Simulation summary

Task: estimate the MACE-MPA-0 (machine-learned potential) result for ScTi2Fe3 (P4/mmm).
Answer: heat of formation -0.30 eV per atom